crystal & space group & system & theory & result \\
\hline
AcTc$_2$Ru$_2$Ge$_2$ & Cmmm & - & DFT-PBEsol & logarithmic mean energy of the phonons that couple 19.4 meV; product of λ and the phonons' mean square energy 93 meV² \\
CaLuRuH$_6$ & F$\bar{4}$3m & - & DFT-r2SCAN & formation energy -0.60 eV per atom \\
RbTa(PO$_4$)$_2$ & C2/c & temperature: 300 & Boltzmann equation in PBEsol & mean width of the phonons, as a share of their frequency, at 300 K by the Boltzmann equation in PBEsol 8.5 % \\
Ba$_2$GaTaO$_6$ & Fm$\bar{3}$m & - & DFT-r2SCAN & static dielectric constant 28.3 \\
InGaN2 & Pna21 & - & r2SCAN, of the electrons alone, at long wavelengths & refractive index 2.578; birefringence 0.050 \\
Sr$_2$RuRh$_4$B$_4$ & Fmmm & - & isotropic Eliashberg theory in r2SCAN & superconducting temperature by isotropic Eliashberg theory in r2SCAN 8.1 K \\
ScOBr & Pmmn & - & r2SCAN with independent particles and HSE06's gap, at long wavelengths & long-wave birefringence by independent particles 0.163; long-wave refractive index by independent particles 1.91 \\
BaMg$_2$S$_3$ & Cmc2$_1$ & - & DFT-r2SCAN & volume 27.4 Å³ per atom \\
NiCoMn2O6 & R3 & - & r2SCAN+U & formation energy -1.67 eV per atom \\
LaFe$_4$Sb$_{12}$ & Im$\bar{3}$ & - & DFT-r2SCAN & formation energy -0.14 eV per atom \\
Rb$_4$Al$_3$Ge$_3$O$_{12}$Br & P$\bar{4}$3n & temperature: 300 & Boltzmann equation in PET-MAD, on a structure that the potential relaxed and DFT didn't & share of the lattice thermal conductivity that is tunnelling between modes at 300 K by the Boltzmann equation in a learned potential 37 %; share of the heat-carrying phonons' scattering that is by four-phonon collisions at 300 K by the Boltzmann equation in a learned potential 11 %; free path beyond which half of the heat is carried at 300 K by the Boltzmann equation in a learned potential 6.1 nm \\
PaUCo2 & P213 & - & DFT-r2SCAN & formation energy -0.15 eV per atom \\